DFT results

elementary step RhO(CH2CHCH2)* + * → RhO* + CH2CHCH2* on Rh(100) by rev-vdW-DF2 → r(Rh···C) of the scissile bond in the transition structure 3.09 Å, magnitude of the imaginary vibrational wavenumber at the saddle point, slab kept rigid 130 cm-1, q_Bader(ads) at the TS -0.73 e, ZPE correction to Ea,fwd -0.04 eV